Q: What does r2SCAN meta-GGA give for AuCuPd2Sc4 [R-3m, no. 166]?
A: The mean Bader basin volume V_Bader of Sc is 11.1 Å³, the mean Bader basin volume V_Bader of Pd is 25.7 Å³, the mean Bader basin volume V_Bader of Cu is 21.2 Å³ and the mean Bader basin volume V_Bader of Au is 27.6 Å³.

Q: What does r2SCAN+rVV10 give for C14H10BrNO2 [P-1, no. 2]?
A: The mean Bader basin volume V_Bader of C is 9.9 Å³, the mean Bader basin volume V_Bader of H is 6.2 Å³, the mean Bader basin volume V_Bader of O is 16.0 Å³, the mean Bader basin volume V_Bader of N is 11.3 Å³ and the mean Bader basin volume V_Bader of Br is 33.2 Å³.

Q: What does r2SCAN+rVV10 give for NaSbTeS [R3m, no. 160]?
A: The mean Bader basin volume V_Bader of Na is 9.8 Å³, the mean Bader basin volume V_Bader of Sb is 22.7 Å³, the mean Bader basin volume V_Bader of Te is 41.8 Å³ and the mean Bader basin volume V_Bader of S is 32.0 Å³.

Q: What does r2SCAN meta-GGA give for WSc2C3 [Pbam, no. 55]?
A: The mean Bader basin volume V_Bader of Sc is 9.6 Å³, the mean Bader basin volume V_Bader of W is 13.7 Å³ and the mean Bader basin volume V_Bader of C is 12.9 Å³.

Task: estimate the r2SCAN meta-GGA result for CuGaS2O8 [C2/m, no. 12].
Answer: mean Bader basin volume V_Bader of Cu 16.9 Å³, mean Bader basin volume V_Bader of Ga 6.7 Å³, mean Bader basin volume V_Bader of S 3.5 Å³ and mean Bader basin volume V_Bader of O 14.5 Å³

Task: estimate the r2SCAN meta-GGA result for In2PdMg3 [Cmmm, no. 65].
Answer: mean Bader basin volume V_Bader of Mg 6.7 Å³, mean Bader basin volume V_Bader of Pd 33.2 Å³ and mean Bader basin volume V_Bader of In 33.8 Å³

Q: What does r2SCAN meta-GGA give for AlCuMg [Cmcm, no. 63]?
A: The mean Bader basin volume V_Bader of Mg is 6.7 Å³, the mean Bader basin volume V_Bader of Cu is 27.4 Å³ and the mean Bader basin volume V_Bader of Al is 14.7 Å³.

Q: What does r2SCAN+rVV10 give for Fr2TiAs2 [Ibam]?
A: The mean Bader basin volume V_Bader of Fr is 45.2 Å³, the mean Bader basin volume V_Bader of Ti is 12.0 Å³ and the mean Bader basin volume V_Bader of As is 43.9 Å³.